r²SCAN gives AsBiO$_{4}$ (P4/nbm, No. 125) a hole mass in the heaviest direction of 0.80 mₑ, a holes' distance to the next band at their edge of 0.75 eV, an electrons' least distance to the next band, among the states near their edge of 2.39 eV, a holes' least distance to the next band, among the states near their edge of 0.64 eV, a distance from the electrons' edge to the other spin's of 0.00 eV and a distance from the holes' edge to the other spin's of 0.00 eV. r²SCAN gives In3AlO6 (R3) a hole mass in the heaviest direction of 3.82 mₑ, a holes' distance to the next band at their edge of 0.25 eV, an electrons' least distance to the next band, among the states near their edge of 3.41 eV and a holes' least distance to the next band, among the states near their edge of 0.01 eV. r2SCAN+rVV10 gives PbAlI5 (I-4) a hole mass in the heaviest direction of 6.33 mₑ, a holes' distance to the next band at their edge of 0.44 eV, an electrons' least distance to the next band, among the states near their edge of 0.22 eV, a holes' least distance to the next band, among the states near their edge of 0.36 eV and a limited density-of-states mass of the electrons of 1.59 mₑ. r2SCAN+rVV10 predicts that BaIn2Te4 (Ama2) has a hole mass in the heaviest direction of 2.28 mₑ, a holes' distance to the next band at their edge of 0.09 eV, an electrons' least distance to the next band, among the states near their edge of 0.76 eV and a holes' least distance to the next band, among the states near their edge of 0.00 eV. r²SCAN gives O$_{4}$SbSc (P2/c, No. 13) a hole mass in the heaviest direction of 5.20 mₑ, a holes' distance to the next band at their edge of 0.56 eV, an electrons' least distance to the next band, among the states near their edge of 1.15 eV, a holes' least distance to the next band, among the states near their edge of 0.00 eV, a distance from the electrons' edge to the other spin's of 0.00 eV and a distance from the holes' edge to the other spin's of 0.00 eV. r2SCAN+rVV10 predicts that Cs$_{2}$MnTe$_{2}$ (Ibam, No. 72) (remark: or more) has a hole mass in the heaviest direction of 50 mₑ. r2SCAN+rVV10 gives AgBr$_{2}$Li (I$\bar{4}$2d, No. 122) a hole mass in the heaviest direction of 3.14 mₑ, a holes' distance to the next band at their edge of 0.12 eV, an electrons' least distance to the next band, among the states near their edge of 2.04 eV, a holes' least distance to the next band, among the states near their edge of 0.06 eV, a distance from the electrons' edge to the other spin's of 0.00 eV and a distance from the holes' edge to the other spin's of 0.00 eV. r2SCAN+rVV10 predicts that CaSiSr (Pnma, No. 62) has a hole mass in the heaviest direction of 4.66 mₑ, a holes' distance to the next band at their edge of 0.16 eV, an electrons' least distance to the next band, among the states near their edge of 0.69 eV, a holes' least distance to the next band, among the states near their edge of 0.00 eV, a mean mass of the heavier carrier of 0.75 mₑ and a contrast between the electrons' and the holes' directions of 13.6.